crystal, symmetry, system, functional, remark, energy of formation [eV]
Si5C3, "I-42m, No. 121", "neutral vacant C site (site 2 of 2), 40-atom cell, C-rich growth conditions", DFT-r2SCAN, -, 0.02
AgCu5P, "P4/mmm, No. 123", "neutral vacant Cu site (12-fold site), 28 atoms per supercell, pure elements as reference", DFT-PBEsol, -, 1.04
CaNb3O8, "Cm, No. 8", "neutral vacant Nb site (site 2 of 3), 36 atoms per supercell, pure elements as reference", DFT-PBEsol, -, 8.19
FePt4Ni3, "I4/mmm, No. 139", "neutral vacant Fe site, 32 atoms per supercell, pure elements as reference", DFT-r2SCAN, -, 1.83
HfNi6Sn, "P4/mmm, No. 123", "neutral Sn antisite on the Hf site, 32 atoms per supercell, pure elements as reference", SevenNet-l3i5 (machine-learned potential), -, 1.32
RuRhAl2, Fm-3m, "neutral Rh vacancy, 32-atom cell, from the pure elements", AM05, doubtful: it includes the strain energy of another functional's geometry, 3.15
La2Pt3InGe4, P-4m2, "neutral Ge-on-Pt antisite (5-fold site), 30-atom cell, from the pure elements", DFT-HSE06, doubtful: it includes the strain energy of another functional's geometry, 2.24
VMo3Ga2C2, "P3m1, No. 156", "neutral vacant Mo site (site 2 of 3), 32 atoms per supercell, pure elements as reference", DFT-HSE06, doubtful: it includes the strain energy of another functional's geometry, 1.03